binary-encounter-Bethe (BEB) theory on G0W0 levels//ωB97X-D3(BJ) run on gaseous SBr, name: sulfur monobromide (remark: not checked against measurements) finished: electron-impact total ionization cross section (TICS) at 70 eV = 8.01 Å², electron-impact total ionization cross section (TICS) at 100 eV = 7.45 Å², electron-impact total ionization cross section (TICS) at 200 eV = 5.52 Å², electron-impact total ionization cross section (TICS) at 500 eV = 3.07 Å², electron-impact total ionization cross section (TICS) at 1000 eV = 1.82 Å²
binary-encounter-Bethe (BEB) theory on G0W0 levels//ωB97X-D3(BJ) run on gaseous Rh(O2CH), name: (formato)rhodium (remark: not checked against measurements) finished: electron-impact total ionization cross section (TICS) at 70 eV = 12.3 Å², electron-impact total ionization cross section (TICS) at 100 eV = 12.3 Å², electron-impact total ionization cross section (TICS) at 200 eV = 10.3 Å², electron-impact total ionization cross section (TICS) at 500 eV = 6.35 Å², electron-impact total ionization cross section (TICS) at 1000 eV = 3.93 Å²
binary-encounter-Bethe (BEB) theory on G0W0 levels//ωB97X-D3(BJ) run on gaseous SeCl(NiPr2), name: chloro(diisopropylamido)selenium (remark: not checked against measurements) finished: electron-impact total ionization cross section (TICS) at 70 eV = 27.8 Å², electron-impact total ionization cross section (TICS) at 100 eV = 26.7 Å², electron-impact total ionization cross section (TICS) at 200 eV = 20.7 Å², electron-impact total ionization cross section (TICS) at 500 eV = 11.9 Å², electron-impact total ionization cross section (TICS) at 1000 eV = 7.18 Å²
binary-encounter-Bethe (BEB) theory on G0W0 levels//ωB97X-D3(BJ) run on gaseous Ti(SH)3, name: tris(sulfanyl)titanium (remark: not checked against measurements) finished: electron-impact total ionization cross section (TICS) at 70 eV = 16.6 Å², electron-impact total ionization cross section (TICS) at 100 eV = 15.6 Å², electron-impact total ionization cross section (TICS) at 200 eV = 11.8 Å², electron-impact total ionization cross section (TICS) at 500 eV = 6.71 Å², electron-impact total ionization cross section (TICS) at 1000 eV = 4.01 Å²
binary-encounter-Bethe (BEB) theory on G0W0 levels//ωB97X-D3(BJ) run on gaseous 4-NCC6H4NH2, name: 4-aminobenzonitrile (remark: not checked against measurements) finished: electron-impact total ionization cross section (TICS) at 70 eV = 18.9 Å², electron-impact total ionization cross section (TICS) at 100 eV = 18.5 Å², electron-impact total ionization cross section (TICS) at 200 eV = 14.8 Å², electron-impact total ionization cross section (TICS) at 500 eV = 8.75 Å², electron-impact total ionization cross section (TICS) at 1000 eV = 5.32 Å²
binary-encounter-Bethe (BEB) theory on Hartree-Fock orbitals with an ωB97M-V threshold run on gaseous Mg(EtCp)(OH), name: (ethylcyclopentadienyl)(hydroxo)magnesium (remark: not checked against measurements) finished: electron-impact total ionization cross section (TICS) at 70 eV = 19.8 Å², electron-impact total ionization cross section (TICS) at 100 eV = 19.3 Å², electron-impact total ionization cross section (TICS) at 200 eV = 15.3 Å², electron-impact total ionization cross section (TICS) at 500 eV = 8.99 Å², electron-impact total ionization cross section (TICS) at 1000 eV = 5.45 Å²
binary-encounter-Bethe (BEB) theory on G0W0 levels//ωB97X-D3(BJ) run on gaseous Rh(PF3)2, name: bis(trifluorophosphine)rhodium (remark: not checked against measurements) finished: electron-impact total ionization cross section (TICS) at 70 eV = 18.2 Å², electron-impact total ionization cross section (TICS) at 100 eV = 18.8 Å², electron-impact total ionization cross section (TICS) at 200 eV = 16.5 Å², electron-impact total ionization cross section (TICS) at 500 eV = 10.5 Å², electron-impact total ionization cross section (TICS) at 1000 eV = 6.63 Å²
binary-encounter-Bethe (BEB) theory on G0W0 levels//ωB97X-D3(BJ) run on gaseous Ge(OMe)2, name: dimethoxogermanium (remark: not checked against measurements) finished: electron-impact total ionization cross section (TICS) at 70 eV = 13.0 Å², electron-impact total ionization cross section (TICS) at 100 eV = 12.8 Å², electron-impact total ionization cross section (TICS) at 200 eV = 10.3 Å², electron-impact total ionization cross section (TICS) at 500 eV = 6.14 Å², electron-impact total ionization cross section (TICS) at 1000 eV = 3.74 Å²
binary-encounter-Bethe (BEB) theory on G0W0 levels//ωB97X-D3(BJ) run on gaseous SiMe3(dmae), name: (2-dimethylaminoethoxy)trimethylsilane (remark: not checked against measurements) finished: electron-impact total ionization cross section (TICS) at 70 eV = 28.9 Å², electron-impact total ionization cross section (TICS) at 100 eV = 28.1 Å², electron-impact total ionization cross section (TICS) at 200 eV = 22.2 Å², electron-impact total ionization cross section (TICS) at 500 eV = 13.0 Å², electron-impact total ionization cross section (TICS) at 1000 eV = 7.83 Å²
binary-encounter-Bethe (BEB) theory on G0W0 levels//ωB97X-D3(BJ) run on gaseous WBr, name: tungsten monobromide (remark: not checked against measurements) finished: electron-impact total ionization cross section (TICS) at 70 eV = 11.5 Å², electron-impact total ionization cross section (TICS) at 100 eV = 10.7 Å², electron-impact total ionization cross section (TICS) at 200 eV = 7.99 Å², electron-impact total ionization cross section (TICS) at 500 eV = 4.50 Å², electron-impact total ionization cross section (TICS) at 1000 eV = 2.68 Å²
binary-encounter-Bethe (BEB) theory on G0W0 levels//ωB97X-D3(BJ) run on gaseous GeMe3(tBu), name: (tert-butyl)trimethylgermane (remark: not checked against measurements) finished: electron-impact total ionization cross section (TICS) at 70 eV = 25.6 Å², electron-impact total ionization cross section (TICS) at 100 eV = 24.5 Å², electron-impact total ionization cross section (TICS) at 200 eV = 19.0 Å², electron-impact total ionization cross section (TICS) at 500 eV = 10.9 Å², electron-impact total ionization cross section (TICS) at 1000 eV = 6.54 Å²
binary-encounter-Bethe (BEB) theory on G0W0 levels//ωB97X-D3(BJ) run on gaseous MoSCl3, name: trichlorosulfidomolybdenum (remark: not checked against measurements) finished: electron-impact total ionization cross section (TICS) at 70 eV = 18.7 Å², electron-impact total ionization cross section (TICS) at 100 eV = 17.8 Å², electron-impact total ionization cross section (TICS) at 200 eV = 13.8 Å², electron-impact total ionization cross section (TICS) at 500 eV = 7.89 Å², electron-impact total ionization cross section (TICS) at 1000 eV = 4.73 Å²
binary-encounter-Bethe (BEB) theory on G0W0 levels//ωB97X-D3(BJ) run on gaseous Ru(OAc)3, name: tris(acetato)ruthenium (remark: not checked against measurements) finished: electron-impact total ionization cross section (TICS) at 70 eV = 29.4 Å², electron-impact total ionization cross section (TICS) at 100 eV = 29.6 Å², electron-impact total ionization cross section (TICS) at 200 eV = 24.8 Å², electron-impact total ionization cross section (TICS) at 500 eV = 15.2 Å², electron-impact total ionization cross section (TICS) at 1000 eV = 9.38 Å²
binary-encounter-Bethe (BEB) theory on Hartree-Fock orbitals with an ωB97M-V threshold run on gaseous VCl3(NEt2), name: trichloro(diethylamido)vanadium (remark: not checked against measurements; its ionization threshold is unsure) finished: electron-impact total ionization cross section (TICS) at 70 eV = 23.4 Å², electron-impact total ionization cross section (TICS) at 100 eV = 23.0 Å², electron-impact total ionization cross section (TICS) at 200 eV = 18.5 Å², electron-impact total ionization cross section (TICS) at 500 eV = 10.9 Å², electron-impact total ionization cross section (TICS) at 1000 eV = 6.64 Å²
binary-encounter-Bethe (BEB) theory on G0W0 levels//ωB97X-D3(BJ) run on gaseous TeO(OH), name: hydroxooxotellurium (remark: not checked against measurements) finished: electron-impact total ionization cross section (TICS) at 70 eV = 8.22 Å², electron-impact total ionization cross section (TICS) at 100 eV = 8.10 Å², electron-impact total ionization cross section (TICS) at 200 eV = 6.57 Å², electron-impact total ionization cross section (TICS) at 500 eV = 3.93 Å², electron-impact total ionization cross section (TICS) at 1000 eV = 2.40 Å²
binary-encounter-Bethe (BEB) theory on G0W0 levels//ωB97X-D3(BJ) run on gaseous S(OMe)2, name: dimethoxosulfur (remark: not checked against measurements) finished: electron-impact total ionization cross section (TICS) at 70 eV = 13.0 Å², electron-impact total ionization cross section (TICS) at 100 eV = 12.8 Å², electron-impact total ionization cross section (TICS) at 200 eV = 10.4 Å², electron-impact total ionization cross section (TICS) at 500 eV = 6.19 Å², electron-impact total ionization cross section (TICS) at 1000 eV = 3.77 Å²